DFT results

compound  space group  theory  energy above the lowest-energy combination of other phases [meV atom⁻¹]
Sc2Mn3Ru  #194  r²SCAN  6